Calculated properties

[ωB97M-V/SMD//B3LYP-D4] intermediate in the aqueous cleavage of the Si-C bond of Si(OH)2F-CH3 (a cluster model of a low-k organosilicate) by water (helped by ethylenediamine), 3 further explicit waters, etchant at 1 mol/L, associative path; at this point: adduct: Si-C Wiberg bond order (bond to the leaving group) = 0.76, intrinsic atomic orbital charge on the central Si = 1.80 e, intrinsic atomic orbital charge on the leaving C = -0.92 e
[ωB97M-V/SMD//B3LYP-D4] intermediate in the aqueous cleavage of the Si-C bond of Si(OH)2F-CH3 (a cluster model of a low-k organosilicate) by F⁻ with NH4⁺, 3 further explicit waters, etchant at 1 mol/L, its parts already together, associative path; at this point: adduct: Si-C Wiberg bond order (bond to the leaving group) = 0.77, intrinsic atomic orbital charge on the central Si = 1.86 e, intrinsic atomic orbital charge on the leaving C = -0.93 e
[ωB97M-V/SMD//B3LYP-D4] the intermediate in the aqueous cleavage of the Si-C bond of Si(OH)F2-CH2SiH3 (a cluster model of SiC or SiCO) by F⁻ with NH4⁺, 3 further explicit waters, etchant at 1 mol/L, its parts already together, associative path; at this point: adduct: Si-C Wiberg bond order (bond to the leaving group) = 0.75, intrinsic atomic orbital charge on the central Si = 1.91 e, intrinsic atomic orbital charge on the leaving C = -1.13 e
[ωB97M-V/SMD//B3LYP-D4] first transition state in the aqueous oxidation of the Si-C bond of Si(OH)2F-CH3 (a cluster model of a low-k organosilicate) by H2O2 with F⁻, 3 further explicit waters, etchant at 1 mol/L, its parts already together, multistep oxidation; at this point: Si-O forms and 2 H transfers: Si-C Wiberg bond order (bond to the leaving group) = 0.77, intrinsic atomic orbital charge on the central Si = 1.84 e, intrinsic atomic orbital charge on the leaving C = -0.94 e, Si-O Wiberg bond order (forming bond) = 0.33
[ωB97M-V/SMD//B3LYP-D4] the second transition state in the aqueous cleavage of the Si-C bond of Si(OH)F2-CH2SiH3 (a cluster model of SiC or SiCO) by H3PO4, 3 further explicit waters, etchant at 1 mol/L, associative path; at this point: Si-C breaks and 2 H transfers: Si-C Wiberg bond order (bond to the leaving group) = 0.52, intrinsic atomic orbital charge on the central Si = 1.93 e, intrinsic atomic orbital charge on the leaving C = -1.10 e